Simulation summary

Q: What does PBEsol give for tetragonal Ru2CoCuAl4 in P4mm?
A: The bulk modulus is 183 GPa.

Q: What does HSE06 give for tetragonal Pd5Cu2Sb(100) surface in I4/mmm (6.1 Å thick)?
A: The calculated band gap is 0.00 eV.

Q: What does PBEsol give for trigonal SrAl2Ge2O8 in P-3?
A: The calculated widest gap near the Fermi level is 3.788 eV and the calculated gap between filled and empty levels is 3.788 eV.

Q: What does MGGAC give for neutral Va_Ca in tetragonal calcium silicon nitride (CaSiN2) in I-42d (64 atoms per supercell)?
A: The net spin moment of the cell is 2 μB and the largest spin moment on one atom is 0.148 μB.

Task: estimate the PBEsol result for Cd substituting for Sb in LaPtSb in P63/mmc (1 in 8) (remark: doubtful: the cell's symmetry or starting geometry may have kept it from a lower structure).
Answer: lattice constant a 4.576 Å, lattice constant c 8.104 Å, mean distance from the doped site to its 3 nearest neighbours 2.670 Å and change in volume per atom -0.435 %

Q: What does HSE06 give for hexagonal ScAu5(10-10) surface in P-62m (13.0 Å thick)?
A: The calculated band gap is 0.00 eV.

Task: estimate the LDA result for Te_I in rhombohedral LaFBrI in R3m (substituted fraction x = 1/7).
Answer: calculated widest gap near the Fermi level 2.099 eV and calculated gap between filled and empty levels 0.000 eV

Task: estimate the HSE06 result for ZrPbO4 in I41md.
Answer: lattice constant a 6.921 Å, lattice constant c 6.667 Å, density 7.538 g/cm³, mean distance to the nearest neighbour 2.109 Å and shortest distance between two atoms 2.095 Å

Task: estimate the r²SCAN result for tetragonal ordered Mg0.2Zn0.8Rh(110) surface in P4/mmm (8.5 Å thick).
Answer: mean distance to the nearest neighbour 2.564 Å, distance between the film's outermost nuclei 6.786 Å and shortest distance between two atoms 2.520 Å

Task: estimate the PBEsol result for neutral Va_Nb in tetragonal CaTiNbIr2 in I-4m2 (25 atoms per supercell).
Answer: density of states within about 0.4 eV of the Fermi level 0.706 states/eV per atom

Task: estimate the HSE06 result for the (11-20) surface of Pt2NiGe4 in R-3m (5.9 Å film).
Answer: calculated band gap 0.00 eV

Q: What does optB88-vdW give for Sn_Si in tetragonal ditantalum silicide (Ta2Si) in I4/mcm (substituted fraction x = 1/8) (remark: doubtful: it includes the strain energy of another functional's geometry)?
A: The substitution energy is 2.90 eV.

Task: estimate the r²SCAN result for cubic caesium hexafluorotitanate (Cs2TiF6) in Fm-3m.
Answer: calculated widest gap near the Fermi level 5.680 eV and calculated gap between filled and empty levels 5.680 eV

Q: What does optPBE-vdW give for Zr2Ta2AlC3 in P3m1?
A: The density of states within about 0.4 eV of the Fermi level is 0.340 states/eV per atom.

Q: What does HSE06 give for tetragonal MgNiSi in P4/nmm?
A: The density of states within about 0.2 eV of the Fermi level is 0.391 states/eV per atom.

Task: estimate the MS1 result for Ir substituting for In in zinc-blende InP in F-43m (1 in 16).
Answer: substitution energy 2.25 eV

Q: What does PBEsol give for orthorhombic CoNiSi(110) surface in Pnma (5.9 Å thick)?
A: The net moment is 0.29 μB per atom.

Q: What does PBEsol give for Ge_Si (site 2 of 2) in rhombohedral barium disilicide (BaSi2) in R-3m (substituted fraction x = 1/16)?
A: The substitution energy is -0.10 eV.

Task: estimate the HSE06 result for tetragonal GdAg2(101) surface in I4/mmm (13.7 Å thick).
Answer: density of states within about 0.2 eV of the Fermi level 0.457 states/eV per atom, spin polarisation near the Fermi level 3.88 % and largest spin moment on one atom 7.280 μB

Task: estimate the HSE06 result for orthorhombic Ti4MoSi3 in Cmmm.
Answer: density of states within about 0.4 eV of the Fermi level 0.553 states/eV per atom

Q: What does PBEsol give for the (110) surface of Ta9Nb2 in C2/m (8.9 Å film)?
A: The density of states within about 0.2 eV of the Fermi level is 1.187 states/eV per atom.

Task: estimate the AM05 result for orthorhombic ordered In0.25Ga0.5Al0.25As in Amm2.
Answer: calculated widest gap near the Fermi level 0.479 eV and calculated gap between filled and empty levels 0.479 eV

Q: What does HSE06 give for neutral Va_Te in tetragonal strontium tellurate (SrTeO4) in I41/a (vs. pure elements, 24 atoms/cell) (remark: doubtful: two programs disagree under PBEsol)?
A: The defect formation energy is 12.94 eV.

In the lab, IrSbSe (P213) shows a = 6.184 Å (pyrite type, 298 K, ordered).
Task: estimate the r²SCAN result for ullmannite-type IrSbSe.
Answer: lattice constant a 6.230 Å

Task: estimate the LDA result for neutral Va_Mo (next to 3 Se and 3 Te) in hexagonal ordered MoS0.5SeTe0.5 in P-6m2 (vs. pure elements, 36 atoms/cell) (remark: doubtful: it includes the strain energy of another functional's geometry).
Answer: defect formation energy 4.08 eV

Task: estimate the TASK result for tetragonal Ti3FeIr2(101) surface in P4/mmm (5.6 Å thick) (remark: doubtful).
Answer: density of states within about 0.2 eV of the Fermi level 0.489 states/eV per atom

Q: What does r²SCAN give for Au_Pd (12-fold site) in monoclinic SrPd3P in C2/m (substituted fraction x = 1/18)?
A: The density of states within about 0.4 eV of the Fermi level is 0.387 states/eV per atom.

Task: estimate the LDA result for tetragonal Tl2SeBr6(101) surface in I4/m (5.9 Å thick).
Answer: electron affinity 4.96 eV

Task: estimate the LDA result for Ga3Al3AsSb5 in P3m1.
Answer: calculated gap between filled and empty levels 0.144 eV

Measurements on undoped CuGaS2 (chalcopyrite, I-42d) find a band gap of 2.5 eV (298 K, direct).
Task: estimate the HSE06 result for C_S in chalcopyrite copper gallium disulfide (substituted fraction x = 1/16).
Answer: calculated widest gap near the Fermi level 1.669 eV, calculated gap between filled and empty levels 0.613 eV, net spin moment of the cell 0.000 μB and largest spin moment on one atom 0.002 μB

Q: What does v2-sregTM give for orthorhombic MnCo(100) surface in Pmma (7.8 Å thick)?
A: The density of states within about 0.2 eV of the Fermi level is 1.400 states/eV per atom.

Task: estimate the MS-PBEl result for the (010) surface of Sc3As2S in Immm (5.3 Å film) (remark: doubtful: it includes the strain energy of another functional's geometry).
Answer: surface energy 0.58 J/m²